| Compound | Space group | Theory | Energy offset between the first and second valence bands [eV] |
|---|---|---|---|
| Rb3Ca2Br2Cl5 | #139 | r2SCAN+rVV10 | 0.00 |
| Cs2Ba2(CO3)3 | #199 | r2SCAN meta-GGA | 0.00 |
| NaSr3BiO6 | #167 | r2SCAN meta-GGA | 0.00 |
| Bi3InSn2Se8 | #12 | r2SCAN+rVV10 | 0.18 |
| Cs2Ti2O5 | C2/m | r2SCAN meta-GGA | 0.06 |
| ZnB12H12 | #2 | r2SCAN+rVV10 | 0.00 |
| C10H18N4O6 | P-1 | r2SCAN+rVV10 | 0.16 |
| Tl3TeCl | #12 | r2SCAN+rVV10 | 0.24 |
| yttrium hexacyanocobaltate(III) | #194 | r2SCAN meta-GGA | 0.00 |
| HoHS | P-6m2 | r2SCAN meta-GGA | 1.35 |
| LiTa3O8 | Pmma | r2SCAN meta-GGA | 0.00 |
| PbO | I4/m | r2SCAN+rVV10 | 0.92 |
| K2Li2ZrS4 | #12 | r2SCAN meta-GGA | 0.06 |
| orthorhombic Ga2Se3 | Imm2 | r2SCAN+rVV10 | 1.05 |
| KLiSn2Cl6 | #1 | r2SCAN+rVV10 | 0.44 |
| KGaTe2 | #15 | r2SCAN+rVV10 | 0.00 |